Calculated properties

crystal & space group & case & method & remark & result \\
\hline
breaking of the Hf-O bond in a cluster model of HfO$_{2}$, Hf(OH)F$_{2}$-OHf(OH)$_{3}$, on reaction with OH⁻ in the aqueous phase & - & 3 further explicit waters, etchant at 1 mol/L, hydrolysis & ωB97M-V/C-PCM//B3LYP-D4 & this method missed its lab check; the metal has fewer neighbors than in many solids, so may react far more easily than its film; the metal may hold too few waters; ωB97M-V's barriers on metals are below measured ones; forms with a further bridge, which can be much lower, were left out & Gibbs free energy of activation ΔG‡ at 25 °C for the greatest climb from the reactants or any previously reached minimum 75.4 kJ/mol; per-bond log10 TST rate (rate in s⁻¹) for 1 M etchant at T = 25 °C -0.4 \\
aqueous conversion of [Fe(C2H4NO2)(OH)(H2O)3] (octahedral, quintet, ligand bound by 1 amine N and 1 carboxyl O) to [Fe(C2H4NO2)(OH)(H2O)] (tetrahedral, quintet, ligand bound by 1 amine N and 1 carboxyl O) & - & balanced by liquid water; ligand, in any protonation state: glycinate & PBE0-D3(BJ)/SMD//B3LYP-D4 with no outer waters & not checked against measurements & ΔG° at 25 °C -3.1 kJ/mol \\
gas-phase dissociation CrO2(OEt)2⁺ → CrO2(OEt)⁺ + OEt & - & - & ωB97M-V//ωB97X-D3(BJ) & not checked against measurements; the double hybrid and the other functionals disagree; a structure keeps a stray imaginary mode; the ion is at best metastable & 0 K dissociation energy 2.86 eV \\
gallium monoarsenide & - & V$_\text{As}$-Si$_\text{As}$ pair, charge +2, Cs symmetry, local vibrational mode: the 3rd highest of 3, mainly a stretch of Ga-Si & r²SCAN & - & harmonic vibrational frequency 343 1/cm; harmonic mode frequency ω (64-site supercell, Brillouin zone sampled at one point) 345 1/cm; wavenumber ν̃ in the harmonic approximation (Si-30 replacing Si-28 on the defect's Si site) 335 1/cm \\
monoclinic hafnium(IV) oxide & No. 14 & Y$_\text{Hf}$-Y$_\text{Hf}$ pair, charge -1, spin 1/2, about C1 symmetry, nucleus: Y with 7 O at 2.17 to 2.31 Å, part of the defect, 2.26 Å from the atom with the most spin & r2SCAN on HSE06 geometries & a lower, rearranged state exists & Voronoi atomic spin population ρ -0.006 electrons \\
bare MgO(100) & - & C atom (bonded to 2 F and C, and to O of the surface) of intact adsorbed hexafluorobutadiene, coverage 0.71 per nm² & PBEsol ΔSCF on r2SCAN+rVV10 geometries & its lab check passed, but had no case like this; at best metastable, as a reacted form is lower; less sure, as electrons probably drifted into a level that the hole pulls down & E$_{B}$(C 1s) (adsorbate-free surface E$_{vac}$ = 0, calibrated to one experimental line) 295.06 eV \\
Sr-substituted polar orthorhombic HfO$_{2}$ with Sr on 6.25% of cation sites and 3.12% of the O sites vacant to compensate it & - & clamped to the polar phase's (111) plane at 0% biaxial strain, in its own lowest orientation, one quasi-random Hf30Sr2O62 cell & HSE06 on r2SCAN+rVV10 geometries & not checked against measurements & energy above the polar Pca2_1 film 0.0 meV per formula unit \\
wurtzite GaN & P63mc & Mg on Ga's site next to S on N's site, charge 0, atom: Mg with 3 N at 1.99 Å and 1 S at 2.36 Å, part of the defect & PBEsol ΔSCF on r2SCAN geometries & such values missed their lab check, which had only other elements; the frozen core may make Mg's shifts 10 to 20% too large & ΔE$_{B}$(Mg 2p) relative to Mg_Ga (q = -1) 0.62 eV \\
bare β-Si3N4(0001) & - & C atom (bonded to H, N and 2 C; one of 2 alike) of intact adsorbed SiH3(NiPr2), coverage 0.67 per nm² & r2SCAN ΔSCF on r2SCAN+rVV10 geometries & its lab check passed, but had no case like this; the surface is metastable, as it has a lower form; at best metastable, as a reacted form is lower & E$_{B}$(C 1s) (adsorbate-free surface E$_{vac}$ = 0, calibrated to one experimental line) 292.23 eV \\
amorphous In-Zn oxide (In:Zn = 5:1) & - & In atom (bonded to 6 O at 2.14 to 2.46 Å), defect-free, quenched sample 4 & LAK on r2SCAN geometries & such values missed their lab check, which had only other elements; a learned potential made the glass & ¹¹⁵In nuclear quadrupole coupling constant (C_Q) -62 MHz \\
gaseous GaMe2(NSi2H6) & - & name: (disilylamido)dimethylgallium & binary-encounter-Bethe (BEB) theory on Hartree-Fock orbitals with an ωB97M-V threshold & this method missed its lab check & maximum total electron-impact ionization cross section 18.6 Å² \\
amorphous GaZnO_x (Ga/Zn = 1/2) & - & O atom (of a hydroxyl; neighbours Ga at 1.88 Å (which has 4 O), Zn at 1.98 Å (4 O); H at 1.037 Å; 1.04 Å from the defect) at interstitial H (charge +1; as a hydroxyl; nearest metals Ga at 2.3 Å, Zn at 2.4 Å, Ga at 2.4 Å, Ga at 2.6 Å and Zn at 2.7 Å) & r²SCAN & not checked against measurements; a learned potential made the glass; without the cell's charged background, about 0.2 eV higher per unit of positive charge; with the core hole its sign may differ & O 1s BE shift (initial state only) vs. mean O BE of the defect-free film 0.78 eV; initial-state ΔBE(O 1s) vs. the same atom without the defect 1.28 eV \\
exchange reaction RuF5(g) + Al(CH3)2Cl(g) → RuClF4(g) + Al(CH3)2F(g) & - & - & CCSD(T)//ωB97X-D3(BJ) & not checked against measurements & enthalpy change of the reaction at 298 K -95.9 kJ/mol \\
SiO2 on the polar faces of 4H-SiC & - & Si vacancy (charge +2; 5.8 Å into the 4H-SiC from the interface at the Si face (0001) of 4H-SiC; nearest its centre are C at 0.5 Å, C at 1.6 Å and C at 1.6 Å) in a stack & PBEsol on HSE06 geometries & atoms' shifts narrowly missed their lab check; one small model of the interface; atoms move off their sites & initial-state ΔBE of Si 2p induced by the defect, mean of 2 atoms at 3.1 Å from the defect's centre, the 3rd most positive of 3 sorts at that distance 0.82 eV; initial-state Si 2p CLS due to the defect, average of 2 atoms at r = 3.1 Å from the defect center, the 2nd highest of 3 sets at that distance 0.90 eV; defect-induced Si 2p XPS binding energy shift in the initial-state approximation for the one atom of the highest-valued of 3 types located 3.1 Å from the center of the defect 1.19 eV; defect-induced ΔE$_{B}$(Si 2p) (initial state, averaged over 2 atoms 3.2 Å from the defect center) 1.17 eV; defect-induced C 1s BE shift in the initial-state approximation (one atom, 3.5 Å from the defect center) 0.98 eV \\
reaction HfCpCl2* → HfCl2* + (Cp)* on Si-terminated HfSi(210) (axes b < c < a) & - & - & harmonic transition-state theory on RPBE//rev-vdW-DF2 & DFT didn't follow the whole path & base-10 logarithm of the forward reaction rate constant in s⁻¹ at 200 °C -2.7; base-10 logarithm of the forward reaction rate constant in s⁻¹ at 300 °C 0.1; base-10 logarithm of the forward reaction rate constant in s⁻¹ at 400 °C 2.1; log10(k$_{rev}$/s⁻¹) at 300 °C, per site at unit coverages 8.2 \\
thermal ALD of Rh on Rh(211) from [RhCl(CO)2]2, then NH3 & - & doses: 10 Pa for 2 s then 100 Pa for 10 s, with 5 s purges & a mean-field microkinetic model on rev-vdW-DF2 (worse than guessing on published processes) & this model missed its lab check; every site acts as a step edge in the model; the model has no sink for the precursor's carbon, so any that stays limits growth; unlimited, CVD-like growth from an endless supply of gas & net areal density of Rh atoms added per cycle at 300 °C 110 atoms/nm²; net areal density of Rh atoms added per cycle at 400 °C 3200 atoms/nm² \\
α-cristobalite SiO2(101) with 4.9 single silanols per nm² & - & etch step (*O)3Si(SH) + HF(g) + H2O(g) → (*O)3SiF + H2O(g) + H2S(g) (HF replacing SH, with H2O as the proton's relay), 1.63 nm² cell & r2SCAN+rVV10 & not checked against measurements & energy of co-adsorption of both molecules prior to reaction (exothermic negative) -1.41 eV \\
Mg and Ti co-doped wurtzite AlN (16.7% and 16.7% of cation sites, respectively) & - & (0001) film at +3% biaxial strain, one quasi-random Al32Mg8Ti8N48 cell, uniform polarization reversal through the layered hexagonal structure & r²SCAN & the same calculation in r2SCAN+rVV10 missed its lab check; real films switch at far lower fields & forward intrinsic coercive field (maximum-slope estimate from the switching path) 10.5 MV/cm; backward intrinsic coercive field (maximum-slope estimate from the switching path) 10.0 MV/cm \\
Al replacing Zr near the interface of an amorphous ZrO$_{2}$ layer on amorphous Al$_{2}$O$_{3}$ & - & 4.7 Å into the amorphous ZrO2 from interface 1, at a site bonded to 6 O & HSE & one site in one model; a metastable level; involves a charge at which the stack's own anions bond to each other; not converged with the cell's size; this method missed its lab check; includes rebonding & ΔQ = (Σ m$_{i}$ ΔR_i²)^½ between charge states +1 and 0 11.1 amu^½ Å \\
theta-aluminum(III) oxide & - & N$_\text{O}$-Hf$_\text{Al}$ pair, charge -1, spin 1/2, on the Al site with 6 O at a mean 1.93 Å and the O site with 4 Al at a mean 1.93 Å, about Cs symmetry, nucleus: Al with 6 O at 1.83 to 2.02 Å, 4.44 Å from the atom with the most spin & DD-PBE0 on HSE06 geometries & - & ²⁷Al quadrupolar coupling constant -5.16 MHz; Voronoi atomic spin population ρ 0.008 electrons \\
wurtzite-phase ZnO (10$\bar{1}$0) surface without adsorbates & - & etch step CH2F2(g) → CH2F (on 1 O and 1 Zn) + F (on 1 Zn), with the surface's Zn-O formed, and Zn-O parted (CH2F2 breaking its C-F bond), 1.34 nm² cell & transition-state theory on HSE06-D3(BJ)//r2SCAN+rVV10 & not checked against measurements & base-10 logarithm of the reaction rate in s⁻¹ per unoccupied site, starting from the gaseous reactant at 1 Torr and 25 °C -17.3; base-10 logarithm of the reaction rate in s⁻¹ per unoccupied site, starting from the gaseous reactant at 1 Torr and 250 °C -9.1; base-10 logarithm of the reaction rate in s⁻¹ per unoccupied site, starting from the gaseous reactant at 1 Torr and 600 °C -4.4; log₁₀ of the surface reaction rate constant k (s⁻¹) from the adsorbed state at 25 °C -14.7; log₁₀ of the surface reaction rate constant k (s⁻¹) from the adsorbed state at 250 °C -2.9; log₁₀ of the surface reaction rate constant k (s⁻¹) from the adsorbed state at 600 °C 3.4 \\
aqueous binding of C$_{6}$H$_{4}$O$_{2}$²⁻ to [Ge(H$_{2}$O)$_{4}$]²⁺ yielding [Ge(C$_{6}$H$_{4}$O$_{2}$)(H$_{2}$O)] + 3 H$_{2}$O & - & ligand, in any protonation state: catecholate & r2SCAN-D4/SMD//B3LYP-D4 with no outer waters & the same calculation in ωB97M-V/SMD missed its lab check; the method's mean absolute error on like measurements is 10.1 log units & log K for binding at 25 °C 51.2 \\
nickel & No. 225 & free-standing (111) nanofilm (thickness 1.8 nm), 9 atomic layers & GGA-PBEsol & - & N(E$_{F}$) 1.71 states/(eV atom) \\
HfZrO4 & Pc & Sc on Hf's site next to Si on Hf's site, polar orthorhombic phase, Hf and Zr in alternate (001) planes, charge -1, atom: O with 2 Zr at 2.05 to 2.15 Å, 1 Sc at 2.06 Å and 1 Si at 2.66 Å, 2.1 Å from the defect & HSE06 ΔSCF on r2SCAN geometries & such values missed their lab check & O 1s binding energy shift with respect to the corresponding site in the pristine bulk -0.98 eV; O 1s BE shift referenced to the mean over O sites in the pristine host -0.75 eV \\
gaseous W(PF3)3 & - & name: tris(trifluorophosphine)tungsten & binary-encounter-Bethe (BEB) theory on G0W0 levels//ωB97X-D3(BJ) & not checked against measurements & maximum total electron-impact ionization cross section 24.5 Å²; peak position of the electron-impact ionization cross section 96 eV \\
the transition state in the aqueous cleavage of the Si-O bond of Si(CH=CH2)(CH3)2-OSiH3 (a cluster model of a silylated oxide or low-k film) by HF with H3O⁺ & - & 3 further explicit waters, etchant at 1 mol/L, its parts already together, direct path with no adduct; at this point: Si-F forms, Si-O breaks and 3 H transfers & ωB97M-V/SMD//B3LYP-D4 & - & Si-O Wiberg bond order (bond to the leaving group) 0.44; partial charge on the central Si from IAO population analysis 1.50 e; partial charge on the leaving oxygen from intrinsic atomic orbital analysis -0.85 e; Wiberg bond index (WBI) for the incipient Si–F bond 0.20 \\
ScF$_{3}$(100) at its fivefold site & - & ligand transfer F* + SnCl4 → Cl* + SnFCl3, which hands Cl to a top Sc atom (originally bonded to 5 F), 1.62 nm² cell & r2SCAN+rVV10 & - & new chlorine–scandium bond length in the product 2.66 Å \\
single adsorbed platinum atom on (0001)-oriented titanium strained 3% in biaxial tension & - & - & r2SCAN+rVV10 & this method missed its lab check on metal adatoms & E$_{ad}$, free-atom reference (negative for exothermic adsorption) -7.212 eV \\
AlP (F-43m) with 6.25% of the Al atoms replaced by Cd (1.5×10²¹ cm⁻³) & - & periodic array of neutral dopants, at the undoped r2SCAN lattice, no spin-orbit coupling & LAK on r2SCAN geometries & not checked against measurements & number of mobile holes per impurity atom 1 \\
zirconium disilicide & No. 63 & molybdenum interstitial migration, axes c < a < b & optB86b-vdW on r2SCAN geometries & not checked against measurements & migration barrier within the (010) plane 3.09 eV; upper-bound activation energy for migration in three dimensions 5.30 eV; transition-state solution energy of Mo, highest saddle, vs. elemental bulk Mo 4.60 eV \\
N(CH$_{3}$)$_{2}$-precovered (3.9 nm⁻²), Si-terminated NbSi$_{2}$(10$\bar{1}$2) with adsorbed SiH$_{3}$CH$_{3}$ & - & 1.53 nm² cell & RPBE//rev-vdW-DF2 & the same calculation in rev-vdW-DF2 missed its lab check on clean surfaces; an adsorbed state may be short-lived & energy of adsorption (negative = exothermic) 0.23 eV \\
transition state (TS) of the gas-phase silylation Nb(N(CH$_{3}$)$_{2}$)5 + Si$_{2}$H$_{6}$ → Nb(N(CH$_{3}$)$_{2}$)4(SiH$_{3}$) + SiH$_{3}$N(CH$_{3}$)$_{2}$ & - & singlet path & ωB97X-D3(BJ) & - & bond-breaking Nb···N distance 2.32 Å; Nb–N Mayer BO (bond being broken) 0.35; length of the breaking Si–Si bond 2.48 Å; Si-Si Mayer bond order (breaking bond) 0.73; bond-forming Nb···Si distance 3.03 Å; Mayer bond order of the incipient Nb···Si bond 0.34 \\